S in place of one Al atom 4.0 Å below the Al-terminated Al3Ti(110) surface by rev-vdW-DF2 => S height above the topmost atoms of the clean surface -3.98 Å, off-center displacement of S 0.02 Å, S–Ti NN distance 2.42 Å, net charge on sulfur (Bader partitioning) -1.38 e, largest shift in a host atom's position 0.32 Å